Calculated properties

Q: What does DFT (r2SCAN) give for Cs5Cd2Tl11 [Amm2, no. 38]?
A: The Cd–Cd nearest-neighbor distance is 2.86 Å, the Tl–Tl nearest-neighbor distance is 3.12 Å, the shortest Cd–Tl bond length is 3.23 Å and the shortest Cs–Tl bond length is 3.86 Å.

Task: estimate the r2SCAN+rVV10 result for C18H26N2O20Yb2 [P-1, no. 2].
Answer: shortest H–O bond length 0.98 Å, shortest H–C bond length 1.08 Å, shortest C–O bond length 1.25 Å, shortest N–C bond length 1.33 Å, C–C nearest-neighbor distance 1.39 Å and shortest Yb–O bond length 2.21 Å

Task: estimate the r2SCAN+rVV10 result for C6S4I4 [P-1, no. 2].
Answer: C–C nearest-neighbor distance 1.34 Å, shortest C–S bond length 1.74 Å and shortest C–I bond length 2.07 Å

Task: estimate the DFT (r2SCAN) result for Sr2SnIrO6 [P21/c, no. 14].
Answer: shortest Ir–O bond length 2.00 Å, shortest Sn–O bond length 2.04 Å and shortest Sr–O bond length 2.49 Å

Task: estimate the r2SCAN+U result for MnCr2O4 [Pnma, no. 62].
Answer: shortest Cr–O bond length 1.94 Å and shortest Mn–O bond length 2.24 Å

Q: What does DFT (r2SCAN) give for CeEuCo2Ge2C [Cm, no. 8]?
A: The shortest Co–C bond length is 1.77 Å, the shortest Co–Ge bond length is 2.36 Å, the shortest Ce–C bond length is 2.66 Å and the shortest Eu–C bond length is 2.71 Å.

Q: What does DFT (r2SCAN) give for Zn17In2 [R-3m]?
A: The Zn–Zn nearest-neighbor distance is 2.50 Å and the shortest Zn–In bond length is 3.00 Å.

Q: What does DFT (r2SCAN) give for Ti3NbMn2 [P4/mmm]?
A: The shortest Ti–Mn bond length is 2.55 Å and the shortest Ti–Nb bond length is 2.91 Å.

Q: What does DFT (r2SCAN) give for Ag3ZnSn [P21/m, no. 11]?
A: The Zn–Zn nearest-neighbor distance is 2.57 Å, the shortest Ag–Zn bond length is 2.67 Å and the shortest Ag–Sn bond length is 2.82 Å.

Q: What does r2SCAN+U give for Ag3CuF8 [C222, no. 21]?
A: The shortest Cu–F bond length is 1.92 Å and the shortest Ag–F bond length is 2.09 Å.

Task: estimate the DFT (r2SCAN) result for PrPt4B [P6/mmm, no. 191].
Answer: shortest Pt–B bond length 2.20 Å, Pt–Pt nearest-neighbor distance 2.74 Å and shortest Pr–Pt bond length 3.14 Å

Task: estimate the DFT (r2SCAN) result for BaPt2Zn9 [I41/amd, no. 141].
Answer: shortest Pt–Zn bond length 2.60 Å and shortest Ba–Zn bond length 3.41 Å

Q: What does r2SCAN+rVV10 give for Cu2ZnNiTe4 [I-42m, no. 121]?
A: The shortest Ni–Te bond length is 2.46 Å, the shortest Cu–Te bond length is 2.53 Å and the shortest Zn–Te bond length is 2.62 Å.

Task: estimate the DFT (r2SCAN) result for SrLaIn6 [P4/mmm, no. 123].
Answer: In–In nearest-neighbor distance 3.38 Å, shortest La–In bond length 3.38 Å and shortest Sr–In bond length 3.39 Å

Task: estimate the DFT (r2SCAN) result for LaFe2Al5 [Immm, no. 71].
Answer: shortest Fe–Al bond length 2.35 Å and shortest La–Fe bond length 3.20 Å

Task: estimate the DFT (r2SCAN) result for Sc3Ni6Si2 [Im-3m, no. 229].
Answer: shortest Ni–Si bond length 2.33 Å and shortest Sc–Ni bond length 2.69 Å

Task: estimate the DFT (r2SCAN) result for LuFeC2 [Amm2, no. 38].
Answer: C–C nearest-neighbor distance 1.41 Å, shortest Fe–C bond length 1.92 Å and shortest Lu–C bond length 2.55 Å

Task: estimate the r2SCAN+rVV10 result for RaSn3S4 [Pm, no. 6].
Answer: shortest Sn–S bond length 2.51 Å and shortest Ra–S bond length 3.18 Å

Q: What does DFT (r2SCAN) give for Ca3NiZn [C2/m, no. 12]?
A: The Ni–Ni nearest-neighbor distance is 2.28 Å, the Zn–Zn nearest-neighbor distance is 2.48 Å and the shortest Ca–Ni bond length is 2.87 Å.

Q: What does DFT (r2SCAN) give for Ba2Pt3ZnGa4 [P-4m2]?
A: The shortest Pt–Ga bond length is 2.59 Å, the shortest Zn–Ga bond length is 2.60 Å and the shortest Ba–Ga bond length is 3.44 Å.

Q: What does DFT (r2SCAN) give for ScNiRuP2 [I-4m2, no. 119]?
A: The P–P nearest-neighbor distance is 2.19 Å, the shortest Ni–P bond length is 2.30 Å, the shortest Ru–P bond length is 2.30 Å and the shortest Sc–P bond length is 2.88 Å.

Task: estimate the DFT (r2SCAN) result for FrTaF6 [R-3].
Answer: shortest Ta–F bond length 1.91 Å and shortest Fr–F bond length 3.19 Å

Task: estimate the DFT (r2SCAN) result for SmCuW2O8 [P-1, no. 2].
Answer: shortest W–O bond length 1.75 Å, shortest Cu–O bond length 1.86 Å and shortest Sm–O bond length 2.36 Å

Task: estimate the r2SCAN+U result for K3MnO4 [P213, no. 198].
Answer: shortest Mn–O bond length 1.67 Å and shortest K–O bond length 2.59 Å